Calculated properties

The reaction Ta-N + CH3OH → Ta-OCH3 + H-N of one molecule with one Ta-N bond in amorphous Ta3N5 (at one 2.04 Å bond picked as typical, with the attacked Ta bonded to 6 N, and the leaving N to 4 Ta at angles of 99°, 112° and 127° to the bond, in the product) was studied in r²SCAN+rVV10 (remark: a learned potential made the glass; other bonds change too; the molecule splits at another bond first; the attacked bond doesn't fully break), where its Bader charge of the attacked Ta equals 2.53 e, its Bader charge of the leaving N equals -1.59 e, its Bader charge of the molecule's O equals -1.22 e and its Bader charge of the transferred H equals 0.44 e.
The reaction In-O + H2S → In-SH + H-O of one molecule with one In-O bond in amorphous InGaZnO4 (mean over 3 typical bonds) was studied in rev-vdW-DF2 on r²SCAN+rVV10 geometries (remark: the same calculation in r2SCAN+rVV10 missed its lab check on reaction energies; a learned potential made the glass; the search is unsure in glasses with a metal; many such bonds gave no path; at some sites the attacked bond doesn't fully break), where its reaction energy (from the free gas and the empty glass, negative if favourable) equals 2.37 eV.
the transition state of the gas-phase ligand exchange Rh(hfac)(CO)2 + SiH2Cl2 → RhH(CO)2 + SiHCl2OC(CF3)(CHC(CF3)(O)) (singlet path; hfac: hexafluoroacetylacetonate) was studied in ωB97X-D3(BJ), where its Si-O distance (forming bond) equals 1.76 Å and its Si-O Mayer bond order (forming bond) equals 0.79.
Within HSE06 hybrid DFT, a Ga_Sn-H_i pair in rutile tin dioxide [P4_2/mnm] (charge +1, spin 1/2, about C1 symmetry, nucleus: Sn with 6 O at 2.03 to 2.22 Å, 4.9 Å from the atom with the most spin) is found to have a net spin on the atom (in its Voronoi cell) of 0.000 electrons.
Within r²SCAN on r²SCAN+rVV10 geometries, an O atom (bonded to Mo) of intact adsorbed MoOCl4 on clean monoclinic ZrO2(-111) slab (at a coverage of 0.75/nm²) (remark: partly dissociated, with a bond stretched by over 18%) is found to have a Bader charge of O (ground state) of -0.69 e, a Bader charge of O (with the core hole, counting its charge) of -0.50 e and an adsorbate's gain of Bader electrons with the core hole (which overstates the charge transfer) of 0.30.
Within LAK on r²SCAN geometries, an In atom (with a share of the trapped electrons; neighbours O at 2.13, 2.23, 2.25 and 2.27 Å; nearest metal Zn at 2.78 Å; 1.54 Å from the defect) at an O vacancy with one H 2.2 Å away (charge -1; as H on metal; the missing O was bonded to 2 In and 2 Ga; the metals nearest to the vacant site are In at 1.5 Å, Zn at 1.7 Å, In at 2.3 Å, Ga at 2.8 Å and Ga at 3.7 Å) in amorphous In-Ga-Zn oxide (In:Ga:Zn = 4:2:3) (remark: such values missed their lab check, which had only other elements; a learned potential made the glass; metals trap two of the electrons, and in HSE06 such forms are almost never as stable as charge +1) is found to have a quadrupole coupling C_Q of ¹¹⁵In of 247 MHz and a field-gradient asymmetry η of 0.07.
Within r²SCAN molecular dynamics, the recoil ejection of Rh from the surface of clean Rh(111) surface (one recoil event of 7.48 eV, momentum normal to the surface and toward the vacuum, outermost Rh held to the surface by 9 Rh–Rh bonds, 0.75 nm² cell at 0 K) is found to have a force pulling the Rh back (at 15 fs) of 1.76 eV/Å, a force pulling the Rh back (at 30.61 fs) of 2.12 eV/Å, a force pulling the Rh back (at 44.8 fs) of 2.41 eV/Å, a force pulling the Rh back (at 64.11 fs) of 2.42 eV/Å, a force pulling the Rh back (at 83.07 fs) of 2.00 eV/Å and a force pulling the Rh back (at 110.9 fs) of 1.55 eV/Å.
An O atom (bonded to 1 In and 2 Zn; 3.75 Å from the defect) at interstitial H (charge +1; as a hydroxyl; nearest metals In at 2.5 Å, In at 2.5 Å, In at 2.6 Å, In at 2.7 Å and In at 3.5 Å) in amorphous In-Zn oxide (In:Zn = 1:2) was studied in r2SCAN meta-GGA (remark: such values missed their lab check; a learned potential made the glass; includes a lasting rearrangement of the glass), where its quadrupole coupling C_Q of ¹⁷O equals 3.97 MHz and its field-gradient asymmetry η equals 0.27.
The band of the twist of CH2 bonded to C and O (one mode per cell) at the reacting site after the step O-H* + SiMe3(OEt) → O-SiMe2(OEt)* + CH4 on amorphous SiO2 with 4.1 OH per nm² (1.5 nm² cell) was studied in r²SCAN+rVV10 (remark: one small patch, and a learned potential made the glass; the product may have lower forms), where its share of the named motion in the band equals 79 %.
Within r²SCAN+rVV10, the etch step (*Si)2SiI2 + HI(g) → (*Si)SiI3 + *SiH (HI breaking the Si-Si back bond; once the site has reacted with 1 HI) on silicon (100) surface in the 2×1 reconstruction with one hydrogen atom at each end of every dimer (supercell cross-section 1.18 nm²) (remark: not checked against measurements) is found to have an adsorption energy before reaction (negative if bound) of -0.19 eV and a reaction energy (from the separated reactants to the product) of -0.59 eV.
Within HSE06 (relaxed in HSE06), self-trapped holes (a peroxide at charge +2) in amorphous In-Zn oxide (In:Zn = 5:1) (on atoms within a few Å of an O site at the top of the valence band, originally bonded to Zn at 1.94 Å, In at 2.08 Å, In at 2.11 Å, Zn at 2.18 Å) (remark: a learned potential made the glass; not checked against measurements, and a related check on crystals missed; one site in one model) is found to have an effective correlation energy U of -2.69 eV.
Within PBEsol on r²SCAN+rVV10 geometries, an unsupported ultrathin film of rutile-phase TiO2 (P42/mnm) consisting of 6 cation planes parallel to (110) (2×1 lateral cell (38 Å²), no adsorbates, 1 substitutional Zr at Ti sites, dopants in cation layer 1 from the surface) (remark: the same calculation in r2SCAN+rVV10 missed its lab check) is found to have a segregation energy from the film's middle (negative if favorable) of 0.067 eV per Zr.
An O atom (bonded to 2 In and 2 Zn; 3.61 Å from the defect) at interstitial H (charge +1; as a hydroxyl; nearest metals Zn at 2.4 Å, Ga at 2.5 Å, In at 2.7 Å, In at 2.7 Å and In at 3.0 Å) in a-InGaZnO (In:Ga:Zn = 5:1:6) was studied in LAK on r²SCAN geometries (remark: such values missed their lab check; a learned potential made the glass; includes a lasting rearrangement of the glass; the sign means little, as η is near 1), where its quadrupole coupling C_Q of ¹⁷O equals -1.11 MHz.
inward H diffusion at the C54 TiSi2(131) surface with Si/Ti termination (axes a < b < c, the most weakly bound atom of an adsorbed layer of 9.5 H atoms/nm² (7 per cell), with the others left on the surface, from its most stable site up to 2.15 Å deep to that 2.15 to 4.3 Å deep) was studied in rev-vdW-DF2 (remark: not checked against measurements), where its overall barrier (without zero-point energy) equals 0.48 eV, its zero-point correction to the barrier equals 0 eV and its rate prefactor (300 °C) equals 7.3e+12 s⁻¹.
HfC [Fm-3m] (in shear on (001) along [110], other stresses relaxed) was studied in r2SCAN meta-GGA, where its true shear stress (at 1.4% shear strain) equals 2.63 GPa, its true shear stress (at 3.5% shear strain) equals 6.55 GPa, its true shear stress (at 7% shear strain) equals 12.9 GPa, its true shear stress (at 10.5% shear strain) equals 18.8 GPa, its true shear stress (at 14% shear strain) equals 24.0 GPa and its true shear stress (at 17.5% shear strain) equals 28.3 GPa.
Within HSE06 + one-dimensional multiphonon theory, Al_N in AlN (aluminum nitride) (N↑ − N↓ equivalent to 3 μB at q = +1 and 2 μB at q = 0) (remark: the carrier changes its orbital on the way; from an extrapolated curve; other routes probably dominate; such values missed their lab check badly, and real capture can be far faster) is found to have a direct multiphonon capture cross-section at 300 K (electron capture at charge +1) of 2.4e-18 cm², a direct multiphonon capture cross-section at 150 K (electron capture at charge +1) of 1.7e-18 cm², a direct multiphonon capture cross-section at 450 K (electron capture at charge +1) of 5.1e-18 cm², a direct multiphonon capture coefficient at 300 K (electron capture at charge +1) of 5e-11 cm³/s and an activation energy of the capture cross-section near 300 K (electron capture at charge +1) of 0.04 eV.
An O atom (bonded to 2 Ga and 2 Zn; 2.92 Å from the defect) at an O vacancy (charge +2; the missing O was bonded to 2 Ga and 1 Zn; nearest metals Zn at 2.2 Å, Ga at 2.9 Å, Ga at 3.4 Å, Ga at 3.4 Å and Zn at 3.4 Å) in non-crystalline Ga-Zn oxide of metal composition Ga:Zn = 2:1 was studied in r2SCAN meta-GGA (remark: such values missed their lab check; a learned potential made the glass; includes a lasting rearrangement of the glass), where its quadrupole coupling C_Q of ¹⁷O equals 2.86 MHz and its field-gradient asymmetry η equals 0.68.
A F_N-Mn_Ga pair in GaN (gallium nitride) (charge -1, spin 5/2, about C1 symmetry, nucleus: Ga with 4 N at 1.92 to 1.95 Å, 3.24 Å from the atom with the most spin) was studied in r²SCAN on HSE06 geometries (remark: the isotropic part lacks core polarization; in a test radical the isotropic part was over 25% off the all-electron value), where its isotropic ⁶⁹Ga hyperfine coupling a equals 12.5 MHz and its axial ⁶⁹Ga hyperfine coupling b (A∥ = a + 2b) equals 0.71 MHz.
Ir(hfac)(CO)2* → Ir(CF3C(O)CC(CF3)O)(CO)2* + H* on Ir(111) with 5.0 O atoms nm⁻² preadsorbed (1.61 nm² cell, hfac: hexafluoroacetylacetonate) was studied in rev-vdW-DF2 (remark: the barrier may be far too high, as the path may not begin at the reactant's lowest pose), where its C-H distance in the transition state (breaking bond) equals 1.50 Å, its magnitude of the transition state's imaginary frequency (rigid slab) equals 731 cm-1, its net Bader charge on the adsorbate in the transition state equals -0.32 e and its zero-point correction to the forward barrier equals -0.20 eV.
The band of the O-H stretch of hydrogen-bonded OH bonded to two Al (2 modes per cell) at the reacting site after the step O-SiMe3* + TiCl4 → O-TiCl3* + SiMe3Cl (earlier: SiMe3(NMe2) binds at O-H and loses NMe2 as HNMe2) on hydroxyl-terminated α-Al2O3(0001) (15.3 μ-OH/nm²) (supercell cross-section 1.4 nm²) was studied in r²SCAN+rVV10 (remark: such values missed their lab check in r2SCAN+rVV10; the product may have lower forms; rough for a hydrogen-bonded group), where its anharmonic wavenumber (Morse estimate) equals 3529 cm-1.
Within DD-r²SCAN, Ta_Ga in GaAs (gallium arsenide) (N↑ − N↓ equivalent to 0 μB at q = +2 and 1 μB at q = +1) (remark: from an extrapolated curve; such barriers missed their lab check, and real ones can be far lower) is found to have a classical capture barrier from the configuration-coordinate curves (electron capture at charge +2) of 2.37 eV.
An N dangling bond (backed by three Al) (charge +1; spin moment 2 μB; 1.3 Å into the Al0.25Ga0.75N from the interface at the N face (000-1) of Al0.25Ga0.75N; nearest its centre are N at 0.0 Å, Al at 1.9 Å and Al at 1.9 Å) in a stack of (0001) Al0.25Ga0.75N capped with Al2O3 was studied in PBEsol on HSE06 geometries (remark: atoms' shifts narrowly missed their lab check; one small model of the interface; the glass has partly ordered), where its initial-state N 1s binding-energy shift caused by the defect (one atom 0.0 Å from the defect's centre) equals 0.62 eV, its initial-state Al 2p binding-energy shift caused by the defect (mean over 2 atoms 1.9 Å from the defect's centre, the lower in value of 2 sorts there) equals 0.12 eV, its initial-state Al 2p binding-energy shift caused by the defect (one atom 1.9 Å from the defect's centre, the higher in value of 2 sorts there) equals 0.18 eV, its initial-state Al 2p binding-energy shift caused by the defect (one atom 2.8 Å from the defect's centre) equals 0.27 eV, its initial-state N 1s binding-energy shift caused by the defect (mean over 3 atoms 2.9 Å from the defect's centre) equals 0.32 eV and its initial-state N 1s binding-energy shift caused by the defect (mean over 2 atoms 3.1 Å from the defect's centre) equals 0.21 eV.
An Al_Hf-W_Hf pair in m-hafnium oxide (charge -1, spin 1, about C1 symmetry, nucleus: Hf with 7 O at 2.03 to 2.27 Å, 3.3 Å from the atom with the most spin) was studied in PBEsol on HSE06 geometries, where its net spin on the atom (in its Voronoi cell) equals 0.006 electrons.
Within a collision-limit estimate on PBE0-D3(BJ), the gas-phase reaction [InMe2(OAc)]2 → 2 InMe2(OAc) (remark: not checked against measurements) is found to have a log10 of an upper bound on the high-pressure rate constant in s⁻¹ (200 °C) of 10.4 and a log10 of an upper bound on the high-pressure rate constant in s⁻¹ (300 °C) of 12.0.